We ran hybrid DFT (HSE06) on vacancy-assisted diffusion of substitutional As on C sites in carbon (Fd-3m, no. 227) (path: the lowest for long-range travel, charge -1) (remark: depends on the cell's size) and found that its migration energy ΔE_m is 8.83 eV. When diffusion of the Ti vacancy along the coincidence interface of C54 TiSi2(001) with bcc Ta(110) (matched at 6:15 surface cells, rotated by 10.7°, Ta strained by 1.6% and 0.2%, with a the shortest axis and c the longest) is calculated with DFT (r2SCAN) (remark: this method missed its lab check; an idealized interface; may depend on the cell's width), the migration barrier E_m, [110] direction is 2.42 eV, the in-plane migration barrier perpendicular to [110] is 2.42 eV, the minimum migration barrier over directions, relative to the bulk value is -1.42 eV and the migration barrier in the easiest direction minus the bulk's, plus the segregation energy is -3.80 eV. When H migration by the interstitial mechanism in zinc-blende ZnS (F-43m) (path: the lowest for long-range travel, charge +1) is calculated with DFT (PBEsol) (remark: not checked against measurements), the migration energy ΔE_m is 0.47 eV, the volume of migration, defined as +∂E_m/∂p is -5.6 Å^3, the strain derivative of the migration barrier for biaxial strain in the (001) plane (tensile positive), minimum over orientations is 2 meV/%, the dE_m/dε for in-plane biaxial strain, (001) plane (ε > 0 in tension, max. over orientations) is 60 meV/%, the smallest signed change in migration barrier per unit tensile strain over all orientations, uniaxial stress along [110] is 1 meV/% and the largest (most positive) strain coefficient of the migration energy among orientations, under uniaxial tension along [110] is 59 meV/%. We ran PBEsol on r2SCAN geometries on vacancy-mediated Ru diffusion in cobalt disilicide (Fm-3m, no. 225) (substituting for Co, as a complex with a vacant Co site) (remark: not checked against measurements; an upper bound; activation energies built on it missed their lab check) and found that its migration barrier in all three dimensions is 2.23 eV and its highest saddle-point energy for solute jumps, relative to the most stable solute–vacancy pair is 2.21 eV. When interstitial Al diffusion in divanadium nitride (P-31m, no. 162) is calculated with DFT (r2SCAN) (remark: not checked against measurements), the migration energy in the (001) plane is 1.69 eV, the migration barrier in all three dimensions is 1.84 eV and the solution energy at the highest saddle point, relative to bulk Al is 6.97 eV. We ran RPBE on Ru_Al–V_Al defect complex in Ru2Al3 (I4/mmm, no. 139) (remark: the same calculation in r2SCAN missed its lab check on diffusion in compounds; its lowest form is Ru vacancy plus 2 × Ru on Al's site; a lower path may exist; uses lower magnetic states in which it wasn't relaxed) and found that its migration barrier along c is 2.49 eV, its activation energy for diffusion along c (formation + migration), stoichiometric crystal at 300 °C is 5.63 eV and its E_sp − E_unrec (∥ c), saddle point minus unreconstructed defect is 2.16 eV. When N migration by the interstitial mechanism in InGaZnO4 (P2/m) (with its cations ordered, path: the lowest for long-range travel along one line, charge -1) is calculated with DFT (PBEsol) (remark: not checked against measurements), the migration energy ΔE_m is 1.20 eV. We ran DFT (r2SCAN) on vacancy-mediated Co diffusion in ditungsten carbide (P-31m, no. 162) (substituting for W, as a complex with a vacant W site) (remark: not checked against measurements; a lower path may be missing; activation energies built on it missed their lab check) and found that its activation energy for migration in the [001] direction is 2.77 eV, its upper bound on the barrier to 3D long-range migration, E_m is 2.86 eV and its highest saddle-point energy for solute jumps, relative to the most stable solute–vacancy pair is 1.44 eV. We ran PBEsol on r2SCAN geometries on interstitial Li diffusion in pentatitanium trisilicide (P6_3/mcm, no. 193) (remark: not checked against measurements) and found that its activation energy for migration in the [001] direction is 0.22 eV, its migration barrier in all three dimensions is 2.22 eV and its solution energy at the highest saddle point, relative to bulk Li is 2.10 eV. When interstitial F diffusion in aluminum (Fm-3m, no. 225) (path: the lowest for long-range travel) is calculated with RPBE, the migration energy ΔE_m is 0.44 eV. We ran hybrid DFT (HSE06) on H migration by the interstitial mechanism in HfO2 (Pca21) (path: the lowest for long-range travel along one line, charge -1) (remark: not checked against measurements) and found that its migration energy ΔE_m is 0.87 eV, its volume of migration, defined as +∂E_m/∂p is -1.9 Å^3, its biaxial strain sensitivity of the activation energy for migration, (001) plane, tension positive is 116 meV/% and its strain derivative of the migration barrier for uniaxial stress along [100] (tensile strain positive) is -5 meV/%. We ran RPBE on an adatom of titanium on the C49 TiSi2(001) surface terminated by both silicon and titanium (bulk-terminated surface) (remark: the same calculation in r2SCAN missed its lab check on pure metals' adatoms; its lowest form is Ti on Si's site plus Si adatom; a lower path may exist; uses lower magnetic states in which it wasn't relaxed; this ideal face wouldn't be stable in equilibrium) and found that its migration barrier across [100] is 2.60 eV, its activation energy for diffusion perpendicular to [100] (formation + migration), stoichiometric crystal at 300 °C is 4.06 eV and its transition state energy E_TS across [100] with the unreconstructed defect as the energy zero is 2.07 eV. We ran RPBE on diffusion of the Al vacancy along the coincidence interface of NiAl(110) with bcc Ta(110) (2:3 interface supercell, azimuthal rotation 0°, misfit strain of 0.1% and 0.1% taken up by Ta) (remark: the same calculation in r2SCAN missed its lab check; an idealized interface) and found that its migration barrier E_m, [001] direction is 1.57 eV, its migration barrier E_m, [1-10] direction is 1.81 eV, its minimum migration barrier over directions, relative to the bulk value is -0.07 eV and its migration barrier in the easiest direction minus the bulk's, plus the segregation energy is -0.28 eV. We ran optB86b-vdW on r2SCAN geometries on vacancy-mediated Na diffusion in copper (Fm-3m, no. 225) (substituting for Cu, as a complex with a vacant Cu site) (remark: not checked against measurements) and found that its migration barrier in all three dimensions is 0.73 eV, its highest saddle-point energy for solute jumps, relative to the most stable solute–vacancy pair is 0.10 eV and its impurity–vacancy binding energy (positive if attractive) is 0.32 eV. We ran rev-vdW-DF2 on diffusion of the Si vacancy along the coincidence interface of tetragonal MoSi2(110) with two sheets of graphene (near-coincidence match of 4:13 surface cells, in-plane rotation 13.9°, misfit accommodated by straining graphene 2.1% and 1.8%) (remark: the same calculation in r2SCAN missed its lab check; an idealized interface) and found that its migration barrier E_m, [-111] direction is 0.44 eV, its in-plane migration barrier perpendicular to [-111] is 0.44 eV, its minimum migration barrier over directions, relative to the bulk value is -0.07 eV and its migration barrier in the easiest direction minus the bulk's, plus the segregation energy is -1.52 eV. When vacancy-mediated Hf diffusion in ruthenium (P6_3/mmc, no. 194) (substituting for Ru, as a complex with a vacant Ru site) is calculated with RPBE on r2SCAN geometries (remark: not checked against measurements), the migration barrier in all three dimensions is 2.09 eV, the highest saddle-point energy for solute jumps, relative to the most stable solute–vacancy pair is 0.59 eV and the impurity–vacancy binding energy (positive if attractive) is 0.35 eV.